Simulation summary

| compound | space group | case | method | remark | result |
|---|---|---|---|---|---|
| WCo3 | Pm-3m | (111) surface, 8.3 Å film | DFT (PBE) | - | D(E) averaged from about 0.2 eV below to about 0.2 eV above E_F 1.046 states/eV per atom; spin polarisation of the electronic states near the Fermi level -49.61 %; max. atomic spin moment m_s 0.693 μ_B |
| bcc Fe | - | (001) face, 14.2 Å film | DFT (PBE) | - | D(E) averaged from about 0.2 eV below to about 0.2 eV above E_F 1.106 states/eV per atom; spin polarisation of the electronic states near the Fermi level -2.57 %; max. atomic spin moment m_s 2.943 μ_B |
| NiSi | - | thin (100)-oriented layer, about 8 Å thick, with Al for the outermost Si | DFT (PBE) | - | D(E) averaged from about 0.2 eV below to about 0.2 eV above E_F 0.546 states/eV per atom |
| hexagonal InC | P63/mmc, no. 194 | - | revPBE+D3(BJ) | - | D(E) averaged from about 0.2 eV below to about 0.2 eV above E_F 0.444 states/eV per atom; mean magnitude of the group velocity on the Fermi surface 6.119 10⁵ m/s |
| WMoSi4 | Cmme | (110) surface, 5.9 Å film | DFT (PBEsol) | - | D(E) averaged from about 0.2 eV below to about 0.2 eV above E_F 0.446 states/eV per atom |
| rhombohedral TiSn2Se6 | R-3, no. 148 | 2D sheet, 1 layer | rev-vdW-DF2 | - | D(E) averaged from about 0.2 eV below to about 0.2 eV above E_F 0.369 states/eV per atom |
| tetragonal TaZrCN | P4/mmm, no. 123 | (110) face, 9.0 Å film | DFT (PBE) | - | D(E) averaged from about 0.2 eV below to about 0.2 eV above E_F 0.414 states/eV per atom |
| RhAl3 | P-6m2 | (11-20) surface, 5.8 Å film | DFT (PBEsol) | - | D(E) averaged from about 0.2 eV below to about 0.2 eV above E_F 0.530 states/eV per atom |
| hexagonal TaInS2 | P-6m2, no. 187 | - | DFT (PBEsol) | - | D(E) averaged from about 0.2 eV below to about 0.2 eV above E_F 0.362 states/eV per atom; mean magnitude of the group velocity on the Fermi surface 4.996 10⁵ m/s |
| hexagonal TaInSe2 | P-6m2, no. 187 | (11-20) face, 8.5 Å film | DFT (PBEsol) | - | D(E) averaged from about 0.2 eV below to about 0.2 eV above E_F 0.546 states/eV per atom |
| Ta2NbN3 | P-62m | (10-10) surface, 13.5 Å film | DFT (PBE) | - | D(E) averaged from about 0.2 eV below to about 0.2 eV above E_F 0.395 states/eV per atom |
| orthorhombic Au4Ag | Immm, no. 71 | (001) face, 22.1 Å film | PBE+D3(BJ) | - | D(E) averaged from about 0.2 eV below to about 0.2 eV above E_F 0.273 states/eV per atom |
| B1 TiC | - | (001) face, 8.6 Å film | DFT (PBEsol) | - | D(E) averaged from about 0.2 eV below to about 0.2 eV above E_F 0.164 states/eV per atom |
| rhombohedral Ba2N | R-3m, no. 166 | (11-20) face, 7.9 Å film | r2SCAN meta-GGA | doubtful | D(E) averaged from about 0.2 eV below to about 0.2 eV above E_F 0.336 states/eV per atom |
| Mn2FeNi | P4/mmm | (110) surface, 8.0 Å film | DFT (PBEsol) | doubtful | D(E) averaged from about 0.2 eV below to about 0.2 eV above E_F 0.960 states/eV per atom; spin polarisation of the electronic states near the Fermi level 16.06 %; max. atomic spin moment m_s 3.406 μ_B |
| LuLaTe6 | Amm2 | - | PBE+D3(BJ) | doubtful | D(E) averaged from about 0.2 eV below to about 0.2 eV above E_F 0.252 states/eV per atom |
| orthorhombic Ni2GeSi | Pmc21, no. 26 | (010) face, 5.8 Å film | DFT (PBEsol) | - | D(E) averaged from about 0.2 eV below to about 0.2 eV above E_F 0.648 states/eV per atom |
| Au3In2Ga4 | P-3m1 | (0001) surface, 10.8 Å film | DFT (PBE) | - | D(E) averaged from about 0.2 eV below to about 0.2 eV above E_F 0.361 states/eV per atom |
| Au3In | - | (100) film, about 7 Å thick | r2SCAN meta-GGA | - | D(E) averaged from about 0.2 eV below to about 0.2 eV above E_F 0.412 states/eV per atom |
| hexagonal TlGaSeTe | P63mc, no. 186 | - | DFT-LDA | doubtful | D(E) averaged from about 0.2 eV below to about 0.2 eV above E_F 0.123 states/eV per atom |
| orthorhombic WRuO4 | Cmmm, no. 65 | (100) face, 6.8 Å film | DFT (PBE) | - | D(E) averaged from about 0.2 eV below to about 0.2 eV above E_F 0.687 states/eV per atom |
| tetragonal BaSrRuO4 | I4mm, no. 107 | - | PW91 | - | D(E) averaged from about 0.2 eV below to about 0.2 eV above E_F 0.535 states/eV per atom |
| Td-WTe2 | - | 2D sheet, 1 layer | PBE+D3(BJ) | - | D(E) averaged from about 0.2 eV below to about 0.2 eV above E_F 0.174 states/eV per atom |
| tetragonal NiCuAl2 | P4/mmm, no. 123 | (110) face, 6.2 Å film | DFT (PBE) | doubtful | D(E) averaged from about 0.2 eV below to about 0.2 eV above E_F 0.408 states/eV per atom |